Compound	Space group	System	Functional	Remark	CBM effective mass [m_0]
In2GaAlN4	Pm	-	r2SCAN meta-GGA	-	0.14
h-BN	P63/mmc	+2% biaxial strain in the (0001) plane, other dimensions held	rev-vdW-DF2	-	0.52
Sr2BiTaO6	Pmm2	-	DFT (PBE)	-	2.38
HfZrGe2O8	I-4m2	-	r2SCAN meta-GGA	-	0.50
rhombohedral Sb2STe2	R3m, no. 160	-	PBE+D3(BJ)	doubtful	0.16
cubic K2TeBr6 (potassium hexabromotellurate(IV))	Fm-3m, no. 225	P = 2 GPa	r2SCAN meta-GGA	-	0.33
rhombohedral AlBi2FeO6	R3, no. 146	-	DFT (PBE)	doubtful	8.00
tetragonal YTaN2F2	P-4m2, no. 115	-	rSCAN	-	0.76
trigonal ordered MoSe1.5Te0.5	P3m1, no. 156	(0001) biaxial strain, ε = +0.5%	PBE+D3(BJ)	-	0.54
Cd3SeTe2	Cm	-0.5% uniaxial strain along [001]	DFT (PBEsol)	doubtful: the differences between the cells may be largely numerical noise or rounding	0.05
Mg2HgSe2S	Cmc21	-	DFT (PBEsol)	-	0.17
trigonal ordered In0.75Sc0.25N	P3m1, no. 156	lattice parameters set to In3AlN4 values	DFT (PBEsol)	-	0.13
rhombohedral ZnSiN2 (zinc silicon nitride)	R3m, no. 160	-	DFT (PBEsol)	-	0.22
PbCl2 (plumbous chloride)	-	two-dimensional structure	DFT (PBEsol)	-	0.41
tetragonal HfZrSi2O8	I-4m2, no. 119	(110) biaxial strain, ε = +0.5%	DFT (PBE)	doubtful	1.97
cubic K2LiSbI6	Fm-3m, no. 225	-	DFT-LDA	-	0.32